DFT results

Task: estimate the AM05 result for a neutral Sr vacancy in SrZn2Al6 (P4/mmm, No. 123) (36-atom supercell).
Answer: density of states within about 0.4 eV of the Fermi energy 0.423 states/eV per atom

Task: estimate the DFT-PBEsol result for the (100) surface of PbClI (P4/nmm, No. 129) (d_slab = 7.1 Å).
Answer: ionization potential 6.53 eV

Task: estimate the DFT-PBEsol result for Cs2SbOF5 (I4mm).
Answer: second-order elastic constant C33 20.26 GPa, second-order elastic constant C44 5.34 GPa, Poisson's ratio (Voigt–Reuss–Hill average) 0.331, aggregate compressional wave velocity VP 2.219 km/s, polycrystalline transverse sound velocity 1.114 km/s and θD^el 133.5 K

Task: estimate the r²SCAN+SOC result for a neutral F vacancy (5-fold site) in Cs2ZnF5 (P4/mmm, No. 123) (pure-element reservoirs, 32-atom supercell) (remark: doubtful: it includes the strain energy of another functional's geometry).
Answer: formation energy 0.54 eV

Task: estimate the DFT-r2SCAN result for Al25Te2P27 (R3m, No. 160) (two solute atoms far from each other) (remark: doubtful).
Answer: energy change ΔE on forming the pair from isolated defects -0.139 eV

Q: What does MS-B86bl give for a neutral As vacancy (site 2 of 4) in Ga5Al2As4Sb3 (P1) (42-atom cell)?
A: The theoretical HOMO-LUMO energy gap ΔEHL is 0.000 eV.

Task: estimate the r²SCAN+D3(BJ) result for the (101) surface of CaSc4Zn5 (P4/mmm) (9.9 Å film).
Answer: theoretical bandgap energy 0.00 eV

Q: What does DFT-r2SCAN give for Re on the Nb site in monoclinic LaNbO4 (1 of 4 replaced) (remark: doubtful: the result may have an error that comes from the set-up or the analysis)?
A: The maximum local spin moment is 0.964 μB.

Q: What does optB86b-vdW give for Te on the As site in In2Ga5As2Sb5 (Imm2, No. 44) (1 of 4 replaced) (remark: doubtful: it includes the strain energy of another functional's geometry)?
A: The ΔE_sub is 0.18 eV.

Q: What does DFT-r2SCAN give for Ga substituting for Sn in UAu2Sn (R-3m) (1 in 8) (remark: doubtful: it includes the strain energy of another functional's geometry)?
A: The ΔE_sub is -1.72 eV.

Task: estimate the DFT-r2SCAN result for ScPdCu3Ni (R3m, No. 160).
Answer: volume 13.2 Å³/atom

Task: estimate the DFT-PBEsol result for Bi on the As site (next to 6 Zr) in HfZr3Sb2As2 (P3m1, No. 156) (1 of 8 replaced).
Answer: ΔE_sub 2.42 eV

Task: estimate the DFT-HSE06 result for a neutral Ti vacancy in TiV2Ir (P4_2/mmc, No. 131) (32-atom supercell).
Answer: density of states within about 0.4 eV of the Fermi energy 0.565 states/eV per atom

Q: What does r²SCAN+D3(BJ)-ATM give for Ba2Ag2AsSb (P-6m2, No. 187)?
A: The formation energy per atom is -0.93 eV/atom.

Task: estimate the DFT-PBEsol result for BePbSb2 (I-42d, No. 122).
Answer: volume 28.7 Å³/atom

Q: What does DFT-PBEsol give for a neutral Sc interstitial in Sc2Se (P-3m1, No. 164) (Se-rich environment, 27 atoms per supercell) (remark: doubtful: a label or description may not fit the structure that was computed)?
A: The formation energy is 3.16 eV.